First-principles data

r2SCAN gives an O atom (bonded to 1 In, 1 Ga and 1 Zn; 3.90 Å from the defect) at interstitial H (charge -1; as a hydroxyl; nearest metals In at 2.5 Å, In at 2.7 Å, Zn at 2.8 Å, In at 2.8 Å and In at 3.1 Å) in low-density amorphous InGaZnO4 (5.24 g/cm³) (remark: not checked against measurements; a learned potential made the glass; metals trap two of the electrons, and in HSE06 such forms are almost never as stable as charge +1; includes a lasting rearrangement of the glass; without the cell's charged background, about 0.2 eV higher per unit of positive charge; with the core hole its sign may differ) an initial-state O 1s core-level shift (CLS) from the mean O binding energy in the defect-free film of -0.20 eV and an O 1s BE shift (initial state only, same atom, defective minus pristine) of -0.21 eV.